{"formula": "layered hexagonal (held flat) AlN with Lu on 8.33% of the cation sites", "case": "clamped to the wurtzite phase's (0001) plane at +2% biaxial strain, one quasi-random Al44Lu4N48 cell", "xc": "LDA", "remark": "not checked against measurements", "total energy relative to the wurtzite-structure film [meV per formula unit]": 224.8}
{"formula": "bcc Mo Σ13(431)[-111] symmetric tilt GB with Si solute", "case": "on Mo sites, solute coverage 3.95 atoms/nm²", "xc": "PBEsol + Landauer transport", "remark": "the same calculation in r2SCAN missed its lab check on pure metals' clean boundaries; may not be converged", "ΔRA relative to the clean boundary [fΩ m²]": 0.245, "RA [fΩ m²]": 1.02, "⟨R⟩, average electron reflection probability [%]": 55.4, "specific Landauer conductance (per unit area) [×10¹⁵ S/m²]": 0.5457}
{"formula": "transition state of the gas-phase protolysis IrCp(CO)2 + N2H4 → Ir(NH2NH)(CO)2 + CpH", "case": "on the S = 0 spin surface", "xc": "ωB97X-D3(BJ)", "length of the forming H–C bond [Å]": 1.18, "BO_Mayer(H–C) of the forming bond": 0.72}
{"formula": "aluminum nitride", "sg": "No. 186", "case": "ordered alloy with Sc substituting for 1 of 4 Al atoms, wurtzite-type, uncharged Al3ScN4 cell with P3m1 symmetry, Sc ordered into full (0001) monolayers, shear plane (10-10), shear direction [-12-10], stress-free in all other components", "xc": "GGA-PBEsol", "true (Cauchy) shear stress when sheared by 1.4% [GPa]": 1.36, "true (Cauchy) shear stress when sheared by 3.5% [GPa]": 3.37, "true (Cauchy) shear stress when sheared by 7% [GPa]": 6.45, "true (Cauchy) shear stress when sheared by 10.5% [GPa]": 9.00, "true (Cauchy) shear stress when sheared by 14% [GPa]": 10.8, "true (Cauchy) shear stress when sheared by 17.5% [GPa]": 11.8}
{"formula": "an O vacancy holding one H in amorphous In-Ga-Zn oxide (In:Ga:Zn = 4:1:1)", "case": "mean over sites, Fermi level at the conduction band minimum, against ½O2 and ½H2", "xc": "HISS", "remark": "a learned potential made the glass; not checked against measurements", "formation energy at charge +1 [eV]": 3.56}
{"formula": "N_O in amorphous In-Ga-Zn-O (In:Ga:Zn = 5:1:6)", "case": "site: O, original coordination: 4 In (1.99, 2.19, 2.20, 2.24 Å)", "xc": "r²SCAN", "remark": "a learned potential made the glass; not checked against measurements, and a related check on crystals missed; one site in one model", "(+1/-1) defect level above the top of the valence band [eV]": 0.20}
{"formula": "octafluorocyclobutane adsorbed on bare NiSi(010), in the setting Pnma, whose b is the shortest axis", "case": "adsorbed without dissociation, 0.89/nm²", "xc": "r2SCAN+rVV10", "remark": "the thin slab distorts; the surface is metastable, as it has a lower form; at best metastable, as a reacted form is lower in r2SCAN+rVV10", "adsorbate charge state from Bader charge analysis (net charge, electron gain negative) [e]": -0.08, "work function shift upon adsorption [eV]": -0.14}
{"formula": "pristine W(110)", "case": "reaction Hf(NMe2)4 → C8H23HfN4* + H* (by C-H scission; Hf(NMe2)4 = tetrakis(dimethylamido)hafnium) at a full inhibitor layer of butyl(dimethylamino)dimethylsilane (bound by SiMe2(nBu)(NMe2) → SiC8H20N* + ½ H2; 2.0 per nm²), less one molecule per cell,, 1.48 nm² surface unit cell, gas-phase pressure of 10 Pa", "xc": "transition-state theory on r2SCAN+rVV10", "remark": "not checked against measurements; assumes that the H is carried off; other bonds change too; with estimated vibrations", "log₁₀ of the net reaction rate per surface site (s⁻¹) at 150 °C, side reactions ignored": -3.4, "log₁₀ of the net reaction rate per surface site (s⁻¹) at 250 °C, side reactions ignored": -4.0, "log₁₀ of the net reaction rate per surface site (s⁻¹) at 350 °C, side reactions ignored": -4.5}
{"formula": "interstitially incorporated H2 molecule in amorphous indium-zinc oxide (In:Zn molar ratio of 1:1)", "xc": "HSE06 (relaxed in HSE06)", "remark": "a learned potential made the glass; not checked against measurements", "H2 dissociation barrier standard deviation (lowest single hop to M–H + OH, over sites next to voids, defect charge 0) [eV]": 0.17, "σ(min. single-hop Ea) over void-adjacent sites (H2 migration, q = 0) [eV]": 0.33}
{"formula": "amorphous indium-zinc oxide (2:1 In:Zn)", "case": "O atom (bonded to 3 In and 1 Zn at 1.99 to 2.21 Å), pristine structure from quench run 1", "xc": "LAK on r2SCAN geometries", "remark": "such values missed their lab check; a learned potential made the glass", "¹⁷O QCC (C_Q) [MHz]": 1.69}
{"formula": "H-covered Si0.5Ge0.5(100)(2×1) (two H per dimer, one on each atom)", "case": "recoil ejection of SiH from the surface, one run with SiH recoiling as a unit at an initial 8.318 eV along the outward normal, bound to the surface by 3 Si–Ge bonds, its Si starting 1.47 Å below the uppermost atom, 1.22 nm² supercell at 0 K", "xc": "r2SCAN molecular dynamics", "increase in potential energy at t = 7.36 fs [eV]": 1.00, "increase in potential energy at t = 15.29 fs [eV]": 2.99, "increase in potential energy at t = 24.3 fs [eV]": 4.67, "increase in potential energy at t = 35.74 fs [eV]": 5.43, "increase in potential energy at t = 50.16 fs [eV]": 5.64, "increase in potential energy at t = 68.51 fs [eV]": 6.29}
{"formula": "gallium arsenide", "case": "Re_Ga, total magnetization (μB): 1 for q = +1, 0 for q = 0", "xc": "HISS", "remark": "from an extrapolated curve; such barriers missed their lab check, and real ones can be far lower", "classical hole capture barrier at charge 0 from the configuration coordinate diagram [eV]": 0.31}